First-principles data

LuZrF6 (space group Fm-3m) by SevenNet-0 (machine-learned potential) -> stiffness matrix element C11 218.5 GPa, stiffness matrix element C12 6.48 GPa, stiffness matrix element C44 -5.83 GPa
CsRbO (space group F-43m) by PET-MAD-S 1.6 (machine-learned potential) -> stiffness matrix element C11 65.51 GPa, stiffness matrix element C12 4.36 GPa, stiffness matrix element C44 -0.80 GPa
MoAl3 (space group P63/mmc) by PET-OMat-S (machine-learned potential) (remark: doubtful: the cell is unstable against strain in DFT) -> stiffness matrix element C11 99.55 GPa, stiffness matrix element C12 269.5 GPa, stiffness matrix element C13 32.44 GPa, stiffness matrix element C33 186.0 GPa, stiffness matrix element C44 31.41 GPa
V3Te (space group Pm-3m) by MACE-MPA-0 (machine-learned potential) -> stiffness matrix element C11 125.5 GPa, stiffness matrix element C12 159.4 GPa, stiffness matrix element C44 58.10 GPa
CaSnN2 (space group P4/nmm) by GGA-PBEsol (remark: doubtful: the cell is unstable against strain in DFT) -> stiffness matrix element C11 73.94 GPa, stiffness matrix element C12 199.7 GPa, stiffness matrix element C13 59.10 GPa, stiffness matrix element C33 217.4 GPa, stiffness matrix element C44 36.65 GPa
WPd2 (space group I4/mmm) by PET-OMAD-S (machine-learned potential) (remark: doubtful: the cell is unstable against strain in DFT) -> stiffness matrix element C11 191.9 GPa, stiffness matrix element C12 346.0 GPa, stiffness matrix element C13 191.8 GPa, stiffness matrix element C33 420.4 GPa, stiffness matrix element C44 127.0 GPa
Sr2MnSeO6 (space group I4/m) by PET-OMat-S (machine-learned potential) (remark: not the ground state) -> stiffness matrix element C11 205.1 GPa, stiffness matrix element C12 61.09 GPa, stiffness matrix element C13 79.28 GPa, stiffness matrix element C33 183.6 GPa, stiffness matrix element C44 -36.59 GPa
MgYZn2Hg (space group I-4m2) by MACE-MPA-0 (machine-learned potential) (remark: doubtful: the cell is unstable against strain in DFT) -> stiffness matrix element C11 59.12 GPa, stiffness matrix element C12 75.66 GPa, stiffness matrix element C13 47.93 GPa, stiffness matrix element C33 100.7 GPa, stiffness matrix element C44 37.17 GPa